Pu2TaRh9 in P-3m1, (0001) surface, 6.8 Å film / PET-OMat-S (machine-learned potential) / surface formation energy 1.58 J/m²
orthorhombic AuYMg2 in No. 63, (010)-oriented surface, d_slab = 15.2 Å / PET-OMAD-S (machine-learned potential) / surface formation energy 0.95 J/m²
orthorhombic PdSr2O4 in No. 55, (010)-oriented surface, d_slab = 9.8 Å / HISS+SOC (remark: doubtful: it includes the strain energy of another functional's geometry) / surface formation energy 1.64 J/m²
cubic RhKCs2Cl6 in No. 225, (110)-oriented surface, d_slab = 14.9 Å / r2SCAN meta-GGA / surface formation energy 0.23 J/m²
ScAgGe in P-62m, (10-10) surface, 19.7 Å film / DFT-LDA (remark: doubtful: it includes the strain energy of another functional's geometry) / surface formation energy 1.58 J/m²
triclinic Sn2BaTe3 in No. 2, (010)-oriented surface, d_slab = 7.0 Å / SG4 (remark: doubtful: it includes the strain energy of another functional's geometry) / surface formation energy 0.46 J/m²
tetragonal Al2Ga2InN5 in No. 107, (110)-oriented surface, d_slab = 8.6 Å / HSE12 (remark: doubtful: it includes the strain energy of another functional's geometry) / surface formation energy 0.79 J/m²
AuAg in Pmma, (001) surface, 5.0 Å film / r2SCAN+rVV10+SOC (remark: doubtful: it includes the strain energy of another functional's geometry) / surface formation energy 1.14 J/m²
cubic AlAu2Zr in No. 225, (110)-oriented surface, d_slab = 7.0 Å / optPBE-vdW (remark: doubtful: it includes the strain energy of another functional's geometry) / surface formation energy 1.35 J/m²
hexagonal Rh3Ru in No. 194, (0001)-oriented surface, d_slab = 8.6 Å / r2SCAN+SOC / surface formation energy 2.33 J/m²
tetragonal InCu2Sc2 in No. 127, (100)-oriented surface, d_slab = 14.3 Å / r2SCAN meta-GGA / surface formation energy 1.58 J/m²
tetragonal CoIrTiGe in No. 119, (100)-oriented surface, d_slab = 5.8 Å / SevenNet-l3i5 (machine-learned potential) / surface formation energy 1.61 J/m²